Calculated properties

MoSeTe (space group P3m1), isolated sheet, thickness of 2 layers by PW91 -> theoretical energy gap 0.71 eV
ordered Mg2Si0.5Ge0.5 (space group P4/mmm), Cu substituting for Mg (Cu_Mg), sublattice concentration 1/16 by PBE -> lattice parameter a 4.483 Å, cell parameter along the c axis 6.357 Å, average distance from the impurity site to the 4 nearest atoms 2.702 Å, change in average atomic volume -1.827 %
NaCl-type MgTe, neutral Mg monovacancy (V_Mg), 54-atom supercell by PBE -> mean outward displacement of first-shell atoms from the defect site 0.079 Å, largest displacement of a host atom 0.079 Å
NiRuGe2 (space group P2_1), (001) slab, 9.5 Å slab by r2SCAN -> D(E) averaged from about 0.2 eV below to about 0.2 eV above E_F 0.526 states/eV per atom
WSi3C4 (space group P3m1) by PBE -> bulk modulus B 220 GPa
InGaP2 (space group R-3m) by LDA -> D(E) averaged from about 0.2 eV below to about 0.2 eV above E_F 0.541 states/eV per atom, average band velocity magnitude at E_F 7.271 10⁵ m/s
AlScSe3 (space group P3m1), Cd substituting for Al (Cd_Al), sublattice concentration 1/7 by LAK -> theoretical largest spacing between adjacent energy levels near the Fermi level 2.009 eV, theoretical HOMO-LUMO gap 0.000 eV
rutile TiO2, neutral Ti monovacancy (V_Ti), 24-atom supercell by PBEsol -> mean outward displacement of first-shell atoms from the defect site 0.164 Å, largest displacement of a host atom 0.444 Å
CSi2 (space group Imma) by PET-OMat-S (machine-learned potential) -> ΔE_f 0.45 eV per atom
Na4PBr (space group R-3m), Te substituting for Br (Te_Br), sublattice concentration 1/4 by LDA (remark: doubtful) -> net magnetic moment of the simulation cell (spin only) 0.001 μB, highest spin moment of any atom 0.000 μB
Pt2SnSe6 (space group P-3m1) by PBE -> D(E) averaged from about 0.4 eV below to about 0.4 eV above E_F 0.205 states/eV per atom
ZnCdSeTe (space group P3m1), neutral Zn monovacancy (V_Zn), pure-element reservoirs, 36-atom supercell by LDA (remark: doubtful: it includes the strain energy of another functional's geometry) -> formation energy 2.14 eV
MoW2Si6 (space group Fmmm), (100) slab, 4.6 Å slab by PBE -> surface energy per unit area 2.20 J m-2
Ga3PAs2 (space group Imm2), (010) slab, 17.8 Å slab by MACE-MPA-0 (machine-learned potential) -> surface energy per unit area 0.58 J m-2
Cs2ZrPAs (space group Immm), (100) surface, 10.3 Å film by PBE -> average nearest-neighbor distance 2.923 Å, extent of the slab's atomic coordinates along the surface normal 9.130 Å, min. internuclear distance 2.401 Å
NiClI (space group R3m) by LDA -> net spin moment 0.60 μ_B/atom
Cu3CdS4 (space group P3m1), neutral S monovacancy (V_S) (site 4 of 4), 32-atom supercell by PBEsol -> D(E) averaged from about 0.4 eV below to about 0.4 eV above E_F 0.562 states/eV per atom
PtSSe (space group P3m1), neutral F at an interstitial site (F_i), 24-atom supercell by PBE (remark: doubtful) -> net magnetic moment of the simulation cell (spin only) 0.000 μB, highest spin moment of any atom 0.000 μB
TiTa2C3 (space group Immm), neutral C monovacancy (V_C) (site 2 of 2), 30-atom supercell by r2SCAN -> D(E) averaged from about 0.4 eV below to about 0.4 eV above E_F 0.290 states/eV per atom
GeSi5 (space group P3m1) by PBE -> theoretical largest spacing between adjacent energy levels near the Fermi level 0.553 eV, theoretical HOMO-LUMO gap 0.553 eV
ordered Cd0.2Zn0.8S (space group R3m) by PBEsol -> m_h* (harmonic average over directions) 0.518 m_0, Hill shear modulus 29.14 GPa, isotropic Young's modulus in the Voigt–Reuss–Hill (VRH) scheme 77.24 GPa, elastic modulus C11 113.1 GPa, elastic modulus C12 55.82 GPa
NbS2Br2 (space group P-1), sheet, 1 layer by r²SCAN+D3(BJ) -> theoretical energy gap 1.91 eV
MoSSe, isolated sheet by HSEsol (remark: doubtful) -> VBM depth below vacuum 6.47 eV
ordered ZrAs0.25P1.75 (space group Pm) by PET-OMat-S (machine-learned potential) -> ΔE_f -0.95 eV per atom
AlGaAsSb (space group R3m), neutral As antisite on the Ga site (As_Ga), pure-element reservoirs, 28-atom supercell by PBE (remark: doubtful: it includes the strain energy of another functional's geometry) -> formation energy 1.51 eV
Al2RuNb (space group I-4m2), (100) slab, 3.9 Å slab by PBEsol -> electron work function 3.98 eV
Si4C3Ge (space group Cm) by PW91 -> D(E) averaged from about 0.4 eV below to about 0.4 eV above E_F 0.129 states/eV per atom
Sr2Sb2BiP (space group Imma) by PBEsol -> cell volume per atom 31.6 Å^3/atom
ordered Ga0.5Al0.5 (space group Aem2), (100) slab, 9.1 Å slab by r²SCAN+D3(BJ) -> electron work function 4.27 eV
Cu3Co2 (space group Immm), (001) slab, 12.6 Å slab by PBEsol -> electron work function 4.49 eV
BaCu2B2O6 (space group I4/mcm) by MACE-MPA-0 (machine-learned potential) (remark: not the ground state) -> bulk modulus B 56 GPa
SnSi2Ge3 (space group P3m1), (11-20) slab, H-capped slab of thickness 8.1 Å by SevenNet-l3i5 (machine-learned potential) -> excess energy per unit surface area vs. the bulk and free H2 molecules 0.378 J m-2